Computed values

| Compound | Symmetry | Case | Method | Remark | Result |
|---|---|---|---|---|---|
| ordered W0.5Mo0.5O3 | #4 | -2% equibiaxial strain in (001) | SevenNet-0 (machine-learned potential) | - | energy relative to the unstrained cell 3.994 meV/atom; mean in-plane stress, positive in tension -2.326 GPa |
| S1 Se1 Sn1 | - | 2D form | PBE+D3 | doubtful | ionization potential 6.14 eV |